[RPBE on r2SCAN geometries] interstitial P in amorphous W₄N, starting positions at the largest voids, after relaxation, mean over sites (remark: the same calculation in r2SCAN missed its lab check; a learned potential made the glass; some hops don't start from their lowest state; single hops understate the barrier to diffusion): lowest hopping barrier (single jump) = 1.43 eV, solution energy at the transition state of the lowest-barrier hop (bulk P reference) = 0.80 eV
[RPBE on r2SCAN geometries] interstitial Si in amorphous ZrB₂, starting positions at the largest voids, after relaxation, mean over sites (remark: the same calculation in r2SCAN missed its lab check; a learned potential made the glass; other atoms move most in some hops; single hops understate the barrier to diffusion): lowest hopping barrier (single jump) = 1.55 eV, solution energy at the transition state of the lowest-barrier hop (bulk Si reference) = 1.86 eV
[RPBE on r2SCAN geometries] interstitial Be in amorphous Ni₅₀Zr₅₀, starting positions at the largest voids, after relaxation, mean over sites (remark: the same calculation in r2SCAN missed its lab check; a learned potential made the glass; other atoms move most in some hops; single hops understate the barrier to diffusion): lowest hopping barrier (single jump) = 0.62 eV
[PBEsol on r2SCAN geometries] interstitial Zr in amorphous Ru₈₀P₂₀, starting positions at the largest voids, after relaxation, mean over sites (remark: the same calculation in r2SCAN missed its lab check; a learned potential made the glass; other atoms move most in some hops; single hops understate the barrier to diffusion): lowest hopping barrier (single jump) = 2.24 eV
[RPBE on r2SCAN geometries] an extra Be atom in amorphous TiN, relaxed from the largest voids, mean over sites (remark: the same calculation in r2SCAN missed its lab check; a learned potential made the glass; single hops understate the barrier to diffusion): lowest hopping barrier (single jump) = 1.06 eV, solution energy at the transition state of the lowest-barrier hop (bulk Be reference) = 0.90 eV
[DFT (r2SCAN)] an extra La atom in amorphous Ni60Nb40, relaxed from the largest voids, mean over sites (remark: this method missed its lab check; a learned potential made the glass; other atoms move most in some hops; single hops understate the barrier to diffusion): lowest hopping barrier (single jump) = 1.72 eV
[PBEsol on r2SCAN geometries] interstitial Y in amorphous Ru₄₆W₂₈N₂₆, starting positions at the largest voids, after relaxation, mean over sites (remark: the same calculation in r2SCAN missed its lab check; a learned potential made the glass; the glass settled further at some sites; single hops understate the barrier to diffusion): lowest hopping barrier (single jump) = 1.65 eV
[DFT (r2SCAN)] interstitial Ga in amorphous Ru₅₀Ti₅₀, starting positions at the largest voids, after relaxation, mean over sites (remark: this method missed its lab check; a learned potential made the glass; single hops understate the barrier to diffusion): lowest hopping barrier (single jump) = 1.20 eV